First-principles data

Formula; Space group; Case; Method; Remark; Result
hafnium silicate (HfSiO4); I41/amd; substitutional tungsten impurity at the hafnium site (W_Hf); DD-RSH-CAM; "spin-orbit coupling matters here, and is left out; less sure for a partly filled d or f shell"; "trap level Et − Ev (−/4−) 7.83 eV; trap depth Ec − Et (−/4−) 1.06 eV"
alpha-aluminum oxide; -; substitutional vanadium impurity at the aluminum site, net spin moment: 0 μB for charge +2, 1 μB for charge +1; HISS; this method missed its lab check; "trap level Et − Ev (2+/+) 1.42 eV; trap depth Ec − Et (2+/+) 8.03 eV"
PZO (PbZrO3); Pbam; substitutional manganese impurity at the zirconium site (Mn_Zr); HSE06 hybrid DFT; "less sure for a partly filled d or f shell; the host's gap is unsure; this method missed its lab check"; "trap level Et − Ev (0/−) 1.19 eV; trap depth Ec − Et (0/−) 2.74 eV; trap level Et − Ev (−/2−) 1.97 eV; trap depth Ec − Et (−/2−) 1.96 eV"
ordered Ga0.875Al0.125As; F-43m; interstitial fluorine (F_i), ordered alloy; HSE06 hybrid DFT; "a lower state may be missing; spin-orbit coupling matters here, and is left out; this method missed its lab check"; "trap level Et − Ev (+/−) 0.17 eV; trap depth Ec − Et (+/−) 1.32 eV"
bixbyite indium(III) oxide; Ia-3; substitutional selenium impurity at the oxygen site (Se_O), net spin moment: 1 μB for charge +1, 0 μB for charge 0; r2SCAN meta-GGA; "one charge is never the lowest (negative U); this method missed its lab check"; "trap level Et − Ev (+/0) 0.78 eV; trap depth Ec − Et (+/0) 0.89 eV"
an adatom of Cs on free-standing monolayer h-BN; -; -; r2SCAN+rVV10 + SOC; "the electrons may not be bound; such values missed their lab check"; "trap level Et − Ev (+/0) 3.06 eV; Fermi-level position of the +1/0 charge-state transition, with the vacuum level as zero -2.98 eV"
rhombohedral yttrium oxyfluoride; -; substitutional phosphorus impurity at the fluorine site (P_F); HSE06 hybrid DFT; "an unsure finite-size correction; the host's gap may be too narrow"; trap level Et − Ev (6+/4+) 2.10 eV
monoclinic HfO2; P21/c; Ti on Hf's site next to interstitial N, net spin 1 μB at charge 0 and 0 μB at charge -1; HSE06 hybrid DFT; one charge is never the lowest (negative U); "trap level Et − Ev (0/−) 2.55 eV; trap depth Ec − Et (0/−) 3.17 eV"
anatase titanium dioxide; -; substitutional manganese impurity at the titanium site (Mn_Ti), net spin moment: 2 μB for charge +1, 3 μB for charge 0; HSE06 hybrid DFT; "the same atoms are lower as another defect; the spin is unsure; may be a broken-symmetry spin state; the host itself traps this carrier about as well"; "trap level Et − Ev (+/0) 0.71 eV; trap depth Ec − Et (+/0) 2.96 eV"
gallium nitride (GaN); -; beryllium–manganese complex (Be_i–Mn_Ga), lowest-energy configuration for each charge state; HSE06 hybrid DFT; "the pair may not be bound; not checked against measurements"; "trap level Et − Ev (3+/2+) 0.06 eV; shift per unit pressure of the (+3/+2) defect level measured from the valence band edge, ET − EV 1 meV/GPa; rate of change with pressure of EC − ET for the (+3/+2) level 37 meV/GPa"
isolated N adatom on an unsupported 1T-ZrSe2 monolayer; -; -; HSE06 hybrid DFT; "the same atoms are lower as another defect; such values missed their lab check"; "trap level Et − Ev (+/0) 0.53 eV; trap depth Ec − Et (+/0) 0.68 eV; Fermi-level position of the +1/0 charge-state transition, with the vacuum level as zero -5.65 eV"
C; Fd-3m; Ti on C's site, net spin 1 μB at charge +1 and 0 μB at charge 0; DD-r2SCAN; -; "trap level Et − Ev (+/0) 0.18 eV; trap depth Ec − Et (+/0) 5.40 eV"